Computed values

formula	case	functional	remark	result
2×1-reconstructed Si(001) surface with its top layer of Ge, otherwise clean	reaction CH2* → CH* + H* (decomposition of an adsorbed fragment; the group's H moves to a surface Ge atom that is three or more bonds from its site) bridging neighbouring atoms of two dimers in one row (Ge and Ge), slab area 2.36 nm² per cell	r2SCAN+rVV10	not checked against measurements; the surface rearranged as it relaxed	reaction energy (to the product, at the best site found) 0.30 eV
amorphous Ga2O3	reaction Ga-O + H2S → Ga-SH + H-O of one molecule with one Ga-O bond, lowest found in a search over such bonds	PBE0-D3(BJ) on r2SCAN+rVV10 geometries	the same calculation in r2SCAN+rVV10 missed its lab check on reaction energies; a learned potential made the glass; the search is unsure in glasses with a metal; the attacked bond doesn't fully break	ΔE_rxn (vs. free molecule + empty glass, negative = favourable) -1.15 eV